Calculated properties

Crystal & System & Functional & Remark & Result \\
\hline
initially bare TiN(100), after 11.2 exchanges per nm² of N for 2 O & one impact of a neutral 25 eV Ar atom, incident along the normal, aimed at a point 0.1 Å from the highest Ti atom, on a line that passes 0.10 Å from Ti at the top and 1.69 Å from O 0.4 Å above the top, slab at 0 K, depths below the host's highest atom, negative above it & r2SCAN molecular dynamics & one trajectory, not a mean & kinetic energy of the substrate at t = 46.7 fs 10.90 eV; kinetic energy of the substrate at t = 63.4 fs 9.19 eV; kinetic energy of the substrate at t = 81.5 fs 8.65 eV; kinetic energy of the substrate at t = 98.3 fs 8.55 eV; kinetic energy of the substrate at t = 138.9 fs 7.52 eV; kinetic energy of the substrate at t = 517.2 fs 4.67 eV \\
α-quartz SiO$_2$(0001), 9.7 geminal silanols/nm², after OH → F exchange of 6.3 per nm² & one impact of a neutral 50 eV Ar atom, incident along the normal, on a line that passes 0.42 Å from F at the top and 1.70 Å from H 0.1 Å below the top, slab at 0 K, depths below the host's highest atom, negative above it & r2SCAN molecular dynamics & the total energy wasn't well conserved; one trajectory, not a mean & kinetic energy of the substrate at t = 250.8 fs 15.11 eV; kinetic energy of the substrate at t = 454.1 fs 9.46 eV \\